Relaxed structures from a DFT study of a free-standing 0.58 nm diameter [100] nanowire of HfSi2 (Cmcm); 6 atoms per repeat

They can include metastable forms, forms that only their symmetry keeps from distorting, and reference structures, such as a clean host or a free molecule. Many lattices were held, and may come from another functional.

A wire (2 Hf and 4 Si atoms), relaxed in PBEsol:
6
Lattice="3.6583 0 0 0 15.3 0 0 -7.65 13.2502" pbc="T F F"
Si 0 3.825 5.418
Si 1.829 2.142 5.663
Si 1.829 5.508 5.663
Hf 0 2.141 7.497
Hf 0 5.509 7.497
Si 1.829 3.825 8.012

A wire (2 Hf and 4 Si atoms), relaxed in r2SCAN:
6
Lattice="3.6583 0 0 0 15.3 0 0 -7.65 13.2502" pbc="T F F"
Si 0 3.825 5.412
Si 1.829 2.139 5.661
Si 1.829 5.511 5.661
Hf 0 2.134 7.499
Hf 0 5.516 7.499
Si 1.829 3.825 8.018

A wire (2 Hf and 4 Si atoms, spin-polarized), relaxed in r2SCAN:
6
Lattice="3.6583 0 0 0 15.3 0 0 -7.65 13.2502" pbc="T F F"
Si 0 3.819 5.435
Si 1.829 2.114 5.619
Si 1.829 5.534 5.632
Hf 0 2.16 7.478
Hf 0 5.494 7.477
Si 1.83 3.83 8.11
